Formula & Case & Theory & Change in the cell's outward dipole (at the transition state, from the surface before the step) [e Å] & Hirshfeld charge of the reacting Si atom (at the transition state) [e] & Hirshfeld charge of the reacting C atom (at the transition state) [e] & Hirshfeld charge of the reacting Cl atom (at the transition state) [e] & Change in the cell's outward dipole (after the step, with any gaseous product gone, from the surface before the step) [e Å] \\
\hline
Si(111) with a monolayer of H (one on each outermost Si atom) & etch step (*Si)3Si• + CH3Cl(g) → (*Si)3SiCl + CH3(g) (the dangling bond taking Cl from CH3Cl), 1.15 nm² cell & r²SCAN+rVV10 & 0.27 & 0.04 & -0.08 & -0.05 & -0.12 \\